oxygen vacancy near the a-SiO2/a-InGaZnO4 interface (model 2) (distance from interface 1 into the amorphous InGaZnO4: 0.5 Å) was studied in DFT (r2SCAN) (remark: one site in one model; one charge is only metastable; the glass itself may hold the carrier; includes a wider rearrangement of the stack; a lower structure may be missing; the same calculation in HSE06 missed its lab check), where its transition level above valence band of amorphous InGaZnO4 (+2/+1) equals 2.15 eV and its transition level above valence band of amorphous InGaZnO4 (+2/0) equals 1.91 eV. vacant O site near the boundary between non-crystalline Al2O3 and non-crystalline InGaZnO4 (0.4 Å from interface 2 in a-Al2O3, coordinated by 2 Al and 2 In) was studied in TASK (remark: one site in one model; a metastable level in HSE06; the same calculation in HSE06 missed its lab check), where its transition level above valence band of amorphous InGaZnO4 (+1/0) equals 1.83 eV. vacant O site near the boundary between non-crystalline HfO2 and non-crystalline InGaZnO4 (0.0 Å deep in the a-HfO2 layer measured from interface 1, bonded to 2 Hf, 1 In and 1 Zn) was studied in hybrid DFT (HSE06) (remark: one site in one model; one charge is only metastable; includes a wider rearrangement of the stack; not converged with the cell's size; this method missed its lab check), where its transition level above valence band of amorphous InGaZnO4 (+1/0) equals 2.69 eV, its transition level below conduction band of amorphous InGaZnO4 (+1/0) equals -0.06 eV, its transition level above valence band of amorphous HfO2 (+1/0) equals 2.42 eV and its transition level below conduction band of amorphous HfO2 (+1/0) equals 3.13 eV.